{"formula": "Ni8MnV3", "sg": "Fmmm", "xc": "DFT-r2SCAN", "net magnetization [Bohr magnetons per atom]": 0.0}
{"formula": "Y2ZnRuO6", "sg": "P212121", "xc": "DFT-r2SCAN", "theoretical density [g/cm^3]": 5.92, "energy above the convex hull of competing phases [meV/atom]": 54, "cohesive energy [eV/atom]": 5.90}
{"formula": "WTi2O6", "sg": "Pnnm", "xc": "r2SCAN+U", "maximum local magnetic moment [μ_B]": 0.84, "magnetic polarization J [T]": 0.00}
{"formula": "PtCaO3", "sg": "Cmcm", "xc": "r2SCAN+rVV10", "E_form [eV/atom]": -1.8}
{"formula": "Ti11MnO4", "sg": "P63/mmc", "case": "double counting: fixed, bands: r2scan, kelvin: 600", "xc": "r2SCAN+DMFT at 600 K with a fixed double counting", "magnetic-ion contribution to the states at the poorer edge of the DMFT gap (0 if there is no gap or a wide band sets it) [%]": 0.00}
{"formula": "Mn4ZrSi2", "sg": "P4_2/mnm", "xc": "DFT-r2SCAN", "maximum local magnetic moment [μ_B]": 2.83, "magnetic polarization J [T]": 0.00, "magnitude of the spin polarisation P at the Fermi energy [%]": 0.00, "lowest energy among non-FM spin configurations, referenced to FM [meV per magnetic atom]": -202}
{"formula": "NbCr2O6", "sg": "P2/c", "xc": "r2SCAN+U", "E_form [eV/atom]": -2.5}
{"formula": "Mo2SnO5", "sg": "P2_1/c", "xc": "r2SCAN+rVV10", "average volume per atom [Å^3/atom]": 13}